DFT results

La:HfO2 in the antipolar Pbca phase, 6.25 cation% La, with compensating V_O on 1.56% of O sites, polar-phase (001) in-plane lattice, ε∥ = 0%, this phase in its lowest-energy epitaxial orientation, single quasirandom Hf30La2O63 supercell / DFT-LDA (remark: not checked against measurements) / energy above the polar Pca2_1 film -9.9 meV per formula unit